According to r2SCAN+rVV10 on rescaled rev-vdW-DF2 geometries, one tin atom incorporated on the aluminum sublattice in the outermost plane of the aluminum-terminated (100) face of NiAl (remark: the same calculation in rev-vdW-DF2 missed its lab check on pure metals) has a segregation energy ΔE_seg referenced to a like site 5.7 Å beneath the surface (negative values favour this site) of -1.88 eV.